Simulation summary

tetragonal Hf2TiC3 [I4/mmm] was studied in vdW-DF-cx, where its electronic density of states near the Fermi level (within about 0.2 eV) equals 0.140 states/eV per atom.
Within rev-vdW-DF2, monoclinic TiMoAl6 (0 1 0) [C2/m] (7.6 Å film) is found to have an electronic density of states near the Fermi level (within about 0.2 eV) of 0.646 states/eV per atom.
Within DFT-LDA, cubic Ni (3 1 1) [Fm-3m] (8.3 Å film) is found to have an electronic density of states near the Fermi level (within about 0.2 eV) of 1.697 states/eV per atom, a spin polarisation near the Fermi level of -75.76 % and a maximum local spin moment of 0.682 Bohr magnetons.
Within GGA-PBEsol, trigonal EuIn2Bi2 (10-10) [P-3m1] (9.2 Å film) (remark: doubtful) is found to have an electronic density of states near the Fermi level (within about 0.2 eV) of 0.710 states/eV per atom and a spin polarisation near the Fermi level of 44.60 %.
Within GGA-PBE, hexagonal Ni2SeS (11-20) [P-6m2] (5.4 Å film) is found to have an electronic density of states near the Fermi level (within about 0.2 eV) of 0.805 states/eV per atom.
Within r2SCAN meta-GGA, fcc In (0 0 1) (14.4 Å film) is found to have an electronic density of states near the Fermi level (within about 0.2 eV) of 0.372 states/eV per atom.
Within PBE+D3(BJ), AlTaTe4 [P2/m] (remark: doubtful: the k-mesh, or the interpolation on it, may be too coarse) is found to have an electronic density of states near the Fermi level (within about 0.2 eV) of 0.324 states/eV per atom.
cubic Co (1 1 1) [Fm-3m] (8.0 Å film) was studied in WC, where its electronic density of states near the Fermi level (within about 0.2 eV) equals 0.808 states/eV per atom, its spin polarisation near the Fermi level equals -62.18 % and its maximum local spin moment equals 1.680 Bohr magnetons.